Calculated properties

SrTl2Sb4O12 (space group R-3, rhombohedral) / r²SCAN+rVV10 / mass density 6.48 g/cc / atomization energy per atom 4.50 eV atom⁻¹
Au5Ta6C4 (space group R-3m, rhombohedral) / r2SCAN / mass density 16.24 g/cc / energy above the convex hull of competing phases 33 meV/atom / atomization energy per atom 6.79 eV atom⁻¹ / N(EF) 0.46 per eV per atom